With r2SCAN + SOC, we obtain for Nb₃Ga₂ (P4/mbm, no. 127) (r2SCAN-relaxed structure) a Fermi velocity averaged over the Fermi surface of 4.99 ×10⁵ m/s.
With DFT (PBEsol), we obtain for Pd₅TlP (P4/mmm, no. 123) (r2SCAN-relaxed structure) a Fermi velocity averaged over the Fermi surface of 6.81 ×10⁵ m/s.
Calculations on LuPtIn (P-62m) (r2SCAN structure) with DFT (PBEsol) yield a Fermi velocity averaged over the Fermi surface of 4.98 ×10⁵ m/s.
Calculations on cubic Al₃Zr (r2SCAN-relaxed structure) with hybrid DFT (HSE06) yield a Fermi velocity averaged over the Fermi surface of 10.1 ×10⁵ m/s.